In interstitial in a-Ga2O3 (for q = +3, averaged over cells with only the lowest-energy site of each counted) was studied in DFT (r2SCAN) (remark: this method missed its lab check; a learned potential made the glass), where its d_min(In–X), X = any neighbouring atom equals 2.08 Å. Substitutional In on the P site at the P-core 30° Shockley partial in InP (No. 216) (Burgers vector 1/6⟨112⟩, line along ⟨110⟩, glide plane (111), core structure: glide set, with its core atoms paired along the line, one defect per 16.7 Å of line) was studied in DFT (r2SCAN), where its In nearest-neighbour distance at the dislocation core (q = 0) equals 2.57 Å, its Löwdin Q(In), core site, charge state 0 equals 0.00 e, its distance from the dislocation core center to the most stable site, q = 0 equals 0.8 Å and its ΔV/V (Voronoi) of its most favorable site in the clean core (q = 0) equals -3.5 %.